formula & symmetry & method & product of resistivity and electron mean free path along the least favourable axis [×10⁻¹⁶ Ω m²] \\
\hline
Ga4Ni3Y & P4/mmm, tetragonal & r2SCAN meta-GGA & 13.7 \\
SnLa4PS2 & P2/m, monoclinic & r2SCAN+rVV10 & 30.4 \\